First-principles data

Task: estimate the GGA-PBEsol result for Y2VPO8 in I-4m2.
Answer: shear modulus (Hill average) 54.67 GPa, Young's modulus (Hill average) 145.1 GPa, elastic constant C11 249.7 GPa, elastic constant C12 41.23 GPa and elastic constant C13 91.13 GPa